Calculated properties

compound, space group, system, theory, remark, result, lab value
Cs2ZnSeSO6, R-3m, "0% unlike-species pairs, R-3m ordering", DFT (PBEsol), -, calculated bandgap energy 3.5 eV, -
SiTi, Fm-3m, -, PET-MAD-S 1.6 (machine-learned potential), without LO-TO splitting, highest-frequency Γ mode without LO–TO splitting 422 cm-1, -
BaPb2Sn3O9, P4/mmm, -, SevenNet-l3i5 (machine-learned potential), -, atomic volume 14 Å^3/atom, -
B20 manganese monosilicide, -, -, LAK, -, "near-Fermi-level density of states (DOS, window half-width ≈ 0.2 eV) 0.263 states/eV per atom; degree of spin polarisation around EF -44.36 %; largest atomic spin magnetic moment 2.365 μ_B", "ordered moment 0.4 μB (B20, for Mn, approximate, low-temperature helical phase)"